First-principles data

outdiffusion of sulfur at the NiSi$_2$(111) surface with Si termination, 2.0 S atoms/nm², from its most stable site up to 2.58 Å deep to that on the surface
functional: rev-vdW-DF2
remark: not checked against measurements; a host atom moved far off its site; metastable, as a structure with a displaced host atom lies lower; the saddle leads to a state with a displaced host atom
overall barrier (without zero-point energy): 0.10 eV
zero-point correction to the barrier: -0.03 eV
rate prefactor (300 °C): 8.3e+12 s⁻¹